Simulation summary

At the BEEF-vdW level, a (1 0 0)-oriented surface of PtIn5 (P21/m, monoclinic) (12.5 Å thick layer) shows an average DOS within approximately ±0.4 eV of the Fermi level of 0.438 states/eV per atom.

According to GAM, a P substitutional on N (PN) (next to 3 Al and 1 Sc) in ScGaAlN3 (P63mc, hexagonal) (1 out of 18) (remark: doubtful: it includes the strain energy of another functional's geometry) has a ΔE_sub of 1.26 eV.